Computed values

At the r2SCAN meta-GGA level, Ca2SrN2 (P-3m1, no. 164) shows a rms displacement at 298 K (Sr, c) of 0.112 Å, a rms displacement at 298 K (Sr, perpendicular to c) of 0.131 Å, a rms displacement at 298 K (Ca, c) of 0.106 Å, a rms displacement at 298 K (Ca, perpendicular to c) of 0.097 Å, a rms displacement at 298 K (N, c) of 0.115 Å and a rms displacement at 298 K (N, perpendicular to c) of 0.103 Å.
According to r2SCAN meta-GGA, AuIrS2 (P63/mmc) has a rms displacement along one axis at 298 K (Au) of 0.109 Å, a rms displacement along one axis at 298 K (Ir) of 0.054 Å and a rms displacement along one axis at 298 K (S) of 0.063 Å.